Calculated properties

At the PBE level, SrLi₄CTe (R3m) (under 9 GPa pressure) (remark: without LO-TO splitting) shows a top optical phonon of 562 cm⁻¹.